First-principles data

crystal  case  theory  remark  result
an O vacancy with added H near the interface of amorphous HfO2 on amorphous SiO2  1.5 Å into the amorphous SiO2 from interface 1  HISS  one site in one model; the defect moves or rebonds away from this site; includes a wider rearrangement of the stack; the same calculation in HSE06 missed its lab check  (+1/-1) charge transition level above the a-HfO2 VBM 4.76 eV
an O vacancy with added 2 H near the interface of amorphous HfO2 on amorphous Al2O3  0.1 Å into the amorphous Al2O3 from interface 1  HISS  one site in one model; a metastable level in HSE06; includes a wider rearrangement of the stack; the same calculation in HSE06 missed its lab check  (+2/+1) charge transition level above the a-HfO2 VBM 5.96 eV; (+1/0) charge transition level above the a-HfO2 VBM 2.77 eV